With r²SCAN + SOC, we obtain for mobile holes (h⁺) in ZrGeTe in No. 129 (remark: The undoped crystal's own electrons and holes change the coefficient by 10 μV/K or more up to 10²¹ per cm³ at 300 K, up to 10²¹ at 600 K and up to 10²¹ at 900 K, and the second set's often at heavier doping and lower temperature too. Those values, of which some even have their sign reversed, hang on the overlap, and on giving electrons and holes the same relaxation time. r2SCAN can close a real gap. HSE06 gives these bands no gap) a Seebeck coefficient at 900 K (doping 1e+18 per cm³) of 1 μV/K, a Seebeck coefficient at 900 K (doping 1e+19 per cm³) of 1 μV/K and a Seebeck coefficient at 900 K (doping 1e+20 per cm³) of 1 μV/K.
Calculations on NaCuS2 in Pnnm with r²SCAN shifted to the HSE06 gap yield a direct absorption at 589 nm of 30 per μm.
With r²SCAN, we obtain for Cr₂Pt₉Au in No. 123 a quadrupole coupling size (Au) of 60.3 MHz and a highest NQR line (Au) of 30.1 MHz.
With r²SCAN, we obtain for the 193Ir Mössbauer spectrum of La₅Ir₂AgIn₂ in No. 127 a quadrupole splitting (Ir) of -4.77 mm/s, a field gradient Vzz (Ir) of -30.7 ×10²¹ V/m² and a field gradient's asymmetry (Ir) of 0.23.
With r²SCAN with HSE06 band edges, we obtain for Cr on W's site in Bi2WO6 in Pca21 a transition level below conduction band (-3/-4) of 0.20 eV.
Calculations on BiFeSc₂O₆ in No. 146 with r²SCAN + SOC yield an orbital moments (spins along [0.25 1 −0.18], Fe) of 0.017 μB and an orbital moments (spins along [1 −0.28 −0.40], Fe) of 0.017 μB.
Calculations on an Al self-interstitial (Alᵢ) in Ba₃Al₂F₁₂ in No. 58 (optimal growth conditions for forming the defect) with r²SCAN with HSE06 band edges yield a formation energy with Fermi level in mid gap of 0.66 eV.
Calculations on Na₂Hg₂OsO₆ in No. 12 with r²SCAN yield a field gradient Vzz (Hg) of -72.0 ×10²¹ V/m² and a field gradient's asymmetry (Hg) of 0.02.
With HSE06 + SOC, we obtain for electrons in half-Heusler TiPtSn in F-43m a Seebeck coefficient at 900 K (doping 1e+18 per cm³) of -699 μV/K, a Seebeck coefficient at 900 K (doping 1e+19 per cm³) of -585 μV/K, a Seebeck coefficient at 900 K (doping 1e+20 per cm³) of -388 μV/K and a Seebeck coefficient at 900 K (doping 1e+21 per cm³) of -202 μV/K.
Calculations on YPtGe₂ in No. 71 with HSE06 + SOC yield a undoped Seebeck coefficient (b, 300 K) of 7 μV/K and a undoped Seebeck coefficient (b, 600 K) of 11 μV/K.
Calculations on Zn(0001) on Ga-ended Ti2GaC(0001) (211 MAX structure) with r²SCAN+rVV10 yield a work of adhesion (at most twice the metal's surface energy) of 1.31 J/m².
Calculations on a neutral Rh monovacancy (V_{Rh}) in CrCoRh₆ in No. 123 (2f position, fractional coordinates 0, 0.5, 0, Rh-rich chemical potential) with r²SCAN yield a formation energy of 1.9 eV.
Calculations on orthorhombic antimony sulfide with HSE06 + SOC yield a undoped Seebeck coefficient (c, 900 K) of 22 μV/K.
Calculations on RbHg₂InBr₈ in No. 2 with r²SCAN+rVV10 yield a quadrupole coupling size (Hg) of 303 MHz and a highest NQR line (Hg) of 157 MHz.
With r²SCAN + SOC, we obtain for Mo₃CrGa₂C₂ in No. 156 a magnetic anisotropy constant of -0.15 MJ/m³ and a magnetic anisotropy energy of -0.10 meV per magnetic atom.
With HSE06 with a spin-orbit shift, we obtain for MoSe2 on BiTeBr (remark: unreliable, as it has next to no gap) a calculated lower sheet's gap of 1.226 eV and a calculated upper sheet's gap of 1.795 eV.
With r²SCAN with HSE06 band edges, we obtain for Gd at the Nd position (Gd_{Nd}) in PbFCl-type NdSF (optimal growth conditions for forming the defect) a formation energy with Fermi level in mid gap of 0.05 eV.
Calculations on Ti at the Nb position (Ti_{Nb}) in columbite magnesium niobate (optimal growth conditions for forming the defect) with r²SCAN with HSE06 band edges yield a formation energy with Fermi level in mid gap of 0.40 eV.
Calculations on amorphous Mo₅₂Zr₄₈ (at.%) with r²SCAN (remark: a learned potential made the glass) yield a Young's modulus of 74.233 GPa.
With r²SCAN with HSE06 band edges, we obtain for Si at the vanadium position (Si_{V}) in Zn₄V₂O₉ in No. 4 (Wyckoff site 2a, (x, y, z) = (0.36, 0.19, 0.52), atomic chemical potentials minimizing the defect formation energy) a formation energy with Fermi level at valence band top (charge 0) of 1.90 eV and a formation energy with Fermi level at valence band top (charge -1) of 2.81 eV.
With r²SCAN+rVV10, we obtain for R-3m Sb(0001) on I-43d Sc4C3(110) (remark: this method failed a lab check: work of separation) a work of separation of 1.34 J/m².
Calculations on HfRuRhSn in No. 119 with r²SCAN yield a bulk modulus of 206 GPa.
With r²SCAN, we obtain for the 189Os Mössbauer spectrum of ErOsB₂ in No. 62 a quadrupole coupling (Os) of 11.91 mm/s, a field gradient Vzz (Os) of 16.7 ×10²¹ V/m² and a field gradient's asymmetry (Os) of 0.71.
Calculations on LaFeGe3 in I4mm with r²SCAN yield a Curie Weiss temperature of 437 K.